compound	symmetry	system	method	ionization potential (IP) [eV]
Cd3Hg2S5 (100) surface	Imm2	8.3 Å film	HSE06 hybrid DFT	6.43